Relaxed structures from a DFT study of HCl adsorbed on Al/Rh-terminated RhAl(110) precovered with 8.9 O per nm²

They can include metastable forms and reference structures, such as a clean host or a free molecule. Learned potentials proposed many of the starting structures, and made any amorphous part.

A slab (Al32ClHO9Rh32), relaxed in rev-vdW-DF2 with the first 32 atoms held:
75
Lattice="10.3569 0 0 -3.4523 9.7646 0 0 0 22.5" pbc="T T F"
Rh 0.863 1.221 6
Al 3.452 1.221 6
Rh 6.042 1.221 6
Al 8.631 1.221 6
Al 0 3.662 6
Rh 2.589 3.662 6
Al 5.178 3.662 6
Rh 7.768 3.662 6
Rh -0.863 6.103 6
Al 1.726 6.103 6
Rh 4.315 6.103 6
Al 6.905 6.103 6
Al -1.726 8.544 6
Rh 0.863 8.544 6
Al 3.452 8.544 6
Rh 6.042 8.544 6
Al 0 0 8.114
Rh 2.589 0 8.114
Al 5.178 0 8.114
Rh 7.768 0 8.114
Rh -0.863 2.441 8.114
Al 1.726 2.441 8.114
Rh 4.315 2.441 8.114
Al 6.905 2.441 8.114
Al -1.726 4.882 8.114
Rh 0.863 4.882 8.114
Al 3.452 4.882 8.114
Rh 6.042 4.882 8.114
Rh -2.589 7.324 8.114
Al 0 7.324 8.114
Rh 2.589 7.324 8.114
Al 5.179 7.324 8.114
Rh 6.053 1.228 10.117
Rh 0.854 8.533 10.124
Rh 0.873 1.207 10.215
Al 3.469 1.207 10.2
Al 8.64 1.217 10.215
Al 0.01 3.655 10.196
Al 5.191 3.661 10.23
Rh 7.773 3.661 10.233
Rh -0.86 6.096 10.226
Al 1.736 6.099 10.211
Rh 4.301 6.109 10.197
Al 6.908 6.097 10.216
Al -1.729 8.533 10.23
Al 3.469 8.531 10.185
Rh 6.032 8.563 10.202
Rh 2.607 3.653 10.259
Rh 7.615 0.061 12.101
Rh -0.834 2.44 12.129
Rh 4.367 2.358 12.146
Rh 0.871 4.876 12.141
Rh 2.471 7.451 12.105
Rh -0.776 9.736 12.138
Rh 6.04 4.912 12.17
Rh 7.729 7.306 12.163
Al 1.798 2.386 12.521
Al 3.444 4.964 12.509
Al 6.944 2.571 12.596
Al -0.13 7.275 12.599
Al 6.839 9.755 12.598
Al 8.585 4.91 12.723
O 5.963 1.244 13.292
O 0.827 8.597 13.328
O 0.662 1.379 13.487
Al 4.869 7.531 13.501
O 8.139 3.42 13.607
O -0.473 5.816 13.575
O 4.638 5.796 13.587
O 6.439 8.296 13.587
O 2.439 3.791 13.67
O 3.542 8.492 14.088
Al 2.087 9.52 14.217
H 2.272 3.889 14.631
Cl 4.871 0.264 16.154

A slab (Al32ClHO9Rh32), relaxed in rev-vdW-DF2 with the first 32 atoms held:
75
Lattice="10.3569 0 0 -3.4523 9.7646 0 0 0 22.5" pbc="T T F"
Rh 0.863 1.221 6
Al 3.452 1.221 6
Rh 6.042 1.221 6
Al 8.631 1.221 6
Al 0 3.662 6
Rh 2.589 3.662 6
Al 5.178 3.662 6
Rh 7.768 3.662 6
Rh -0.863 6.103 6
Al 1.726 6.103 6
Rh 4.315 6.103 6
Al 6.905 6.103 6
Al -1.726 8.544 6
Rh 0.863 8.544 6
Al 3.452 8.544 6
Rh 6.042 8.544 6
Al 0 0 8.114
Rh 2.589 0 8.114
Al 5.178 0 8.114
Rh 7.768 0 8.114
Rh -0.863 2.441 8.114
Al 1.726 2.441 8.114
Rh 4.315 2.441 8.114
Al 6.905 2.441 8.114
Al -1.726 4.882 8.114
Rh 0.863 4.882 8.114
Al 3.452 4.882 8.114
Rh 6.042 4.882 8.114
Rh -2.589 7.324 8.114
Al 0 7.324 8.114
Rh 2.589 7.324 8.114
Al 5.179 7.324 8.114
Rh 0.873 1.219 10.197
Al 3.458 1.226 10.226
Rh 6.033 1.244 10.165
Al 8.633 1.21 10.204
Al -0.007 3.656 10.202
Rh 2.582 3.666 10.232
Al 5.177 3.662 10.235
Rh 7.765 3.658 10.236
Rh -0.874 6.103 10.183
Al 1.717 6.11 10.188
Rh 4.321 6.086 10.159
Al 6.901 6.103 10.223
Al -1.721 8.548 10.232
Al 3.453 8.548 10.174
Rh 6.077 8.536 10.184
Rh 0.84 8.551 10.193
Rh -0.841 2.403 12.129
Rh 0.821 4.925 12.117
Rh -2.564 7.292 12.148
Rh 2.604 7.334 12.075
Rh 4.296 9.72 12.098
Rh 2.598 0.028 12.155
Rh 4.311 2.436 12.172
Rh 6.013 4.921 12.161
Al 1.756 2.49 12.604
Al 8.571 4.825 12.587
Al 3.434 4.883 12.585
Al 6.903 2.387 12.659
Al 0.094 7.421 12.654
Al 6.83 9.653 12.66
O -0.815 6.08 13.419
O 0.778 1.253 13.451
O 4.572 5.936 13.511
O 5.636 1.55 13.629
O 8.042 3.424 13.557
O 2.279 3.916 13.585
Al 4.849 7.666 13.669
O 6.509 8.226 13.71
O 0.539 8.835 13.658
Al 2.135 9.555 13.658
O 3.593 8.759 14.26
H 1.934 4.944 14.96
Cl 1.787 6.061 15.668

A slab (Al32ClHO9Rh32), relaxed in rev-vdW-DF2 with the first 32 atoms held:
75
Lattice="10.3569 0 0 -3.4523 9.7646 0 0 0 22.5" pbc="T T F"
Rh 0.863 1.221 6
Al 3.452 1.221 6
Rh 6.042 1.221 6
Al 8.631 1.221 6
Al 0 3.662 6
Rh 2.589 3.662 6
Al 5.178 3.662 6
Rh 7.768 3.662 6
Rh -0.863 6.103 6
Al 1.726 6.103 6
Rh 4.315 6.103 6
Al 6.905 6.103 6
Al -1.726 8.544 6
Rh 0.863 8.544 6
Al 3.452 8.544 6
Rh 6.042 8.544 6
Al 0 0 8.114
Rh 2.589 0 8.114
Al 5.178 0 8.114
Rh 7.768 0 8.114
Rh -0.863 2.441 8.114
Al 1.726 2.441 8.114
Rh 4.315 2.441 8.114
Al 6.905 2.441 8.114
Al -1.726 4.882 8.114
Rh 0.863 4.882 8.114
Al 3.452 4.882 8.114
Rh 6.042 4.882 8.114
Rh -2.589 7.324 8.114
Al 0 7.324 8.114
Rh 2.589 7.324 8.114
Al 5.179 7.324 8.114
Rh 6.052 8.547 10.131
Rh 0.861 1.222 10.226
Al 3.458 1.216 10.222
Rh 6.046 1.222 10.217
Al 8.618 1.225 10.207
Rh 2.592 3.648 10.191
Al 0.007 3.674 10.201
Al 5.178 3.655 10.218
Rh 7.771 3.671 10.179
Rh -0.867 6.108 10.247
Al 1.737 6.114 10.215
Rh 4.329 6.07 10.186
Al 6.887 6.115 10.218
Al -1.732 8.544 10.24
Rh 0.84 8.538 10.169
Al 3.44 8.542 10.178
Rh 4.308 2.441 12.146
Rh 9.48 2.467 12.123
Rh 6.108 4.845 12.146
Rh 0.915 4.878 12.135
Rh 2.65 7.361 12.124
Rh 4.396 9.667 12.094
Rh 2.6 0.014 12.165
Rh 7.679 7.345 12.16
Al 0.079 0.065 12.618
Al 6.887 2.265 12.585
Al 1.748 2.451 12.614
Al -1.67 4.971 12.595
Al 3.574 5.044 12.557
Al 0.048 7.351 12.653
O 2.691 3.745 13.44
O 7.691 3.687 13.373
O 6.048 8.488 13.365
O 0.566 1.5 13.572
O -0.51 5.92 13.565
O 0.408 8.831 13.622
Al 2.03 9.5 13.596
O 5.698 1.466 13.665
O 4.7 5.833 13.935
O 3.255 8.375 14.167
Al 4.85 7.661 14.397
H 4.833 5.285 14.739
Cl 5.496 7.506 16.406

A slab (Al32ClHO9Rh32), relaxed in rev-vdW-DF2 with the first 32 atoms held:
75
Lattice="10.3569 0 0 -3.4523 9.7646 0 0 0 22.5" pbc="T T F"
Rh 0.863 1.221 6
Al 3.452 1.221 6
Rh 6.042 1.221 6
Al 8.631 1.221 6
Al 0 3.662 6
Rh 2.589 3.662 6
Al 5.178 3.662 6
Rh 7.768 3.662 6
Rh -0.863 6.103 6
Al 1.726 6.103 6
Rh 4.315 6.103 6
Al 6.905 6.103 6
Al -1.726 8.544 6
Rh 0.863 8.544 6
Al 3.452 8.544 6
Rh 6.042 8.544 6
Al 0 0 8.114
Rh 2.589 0 8.114
Al 5.178 0 8.114
Rh 7.768 0 8.114
Rh -0.863 2.441 8.114
Al 1.726 2.441 8.114
Rh 4.315 2.441 8.114
Al 6.905 2.441 8.114
Al -1.726 4.882 8.114
Rh 0.863 4.882 8.114
Al 3.452 4.882 8.114
Rh 6.042 4.882 8.114
Rh -2.589 7.324 8.114
Al 0 7.324 8.114
Rh 2.589 7.324 8.114
Al 5.179 7.324 8.114
Rh 6.045 1.235 10.136
Rh 0.866 1.231 10.194
Al 3.465 1.192 10.204
Al 8.646 1.239 10.185
Rh 2.615 3.625 10.215
Al 0.028 3.688 10.236
Al 5.182 3.663 10.236
Rh 7.768 3.674 10.222
Rh -0.907 6.127 10.243
Al 1.727 6.069 10.188
Rh 4.321 6.088 10.155
Al 6.875 6.104 10.211
Rh 0.834 8.539 10.191
Al 3.444 8.529 10.203
Al -1.746 8.553 10.227
Rh 6.034 8.564 10.186
Rh 2.562 0.017 12.129
Rh 7.704 0.065 12.077
Rh 4.388 2.343 12.099
Rh -0.848 2.449 12.145
Rh 2.593 7.265 12.094
Rh 7.644 7.351 12.138
Rh 5.992 4.927 12.155
Rh 0.896 4.951 12.202
Al 1.774 2.532 12.642
Al 6.909 2.532 12.581
Al -1.706 4.914 12.565
Al -0.02 7.361 12.627
Al 6.798 9.738 12.557
Al 3.219 4.853 13.329
O 0.818 1.238 13.431
O 6.001 1.228 13.433
O 3.152 3.114 13.649
O 8.01 3.564 13.551
Al 4.693 7.561 13.616
O 6.269 8.341 13.582
Al 2.088 9.306 13.633
O 4.687 5.786 13.682
O -1.346 6.422 13.7
O 0.405 8.787 13.651
O 3.311 8.306 14.399
H -1.609 6.593 14.627
Cl 1.456 5.384 14.682
